Simulation summary

* Ti₃Cu₄Ge₂ [No. 189]: DFT (r2SCAN) shear modulus G 77.9 GPa, Young modulus 200 GPa, Poisson's ratio σ 0.28, mass per unit volume 7.16 g cm⁻³, bulk modulus 152 GPa, universal elastic anisotropy index 0.33
* Lu₃SnC [No. 221]: DFT (r2SCAN) shear modulus G 77.5 GPa, Young modulus 184 GPa, Poisson's ratio σ 0.18, mass per unit volume 10.3 g cm⁻³, bulk modulus 96.9 GPa, universal elastic anisotropy index 0.05